{"formula": "HfNb3C2P2", "sg": "#156", "xc": "r²SCAN", "ΔEf [eV per atom]": -1.02}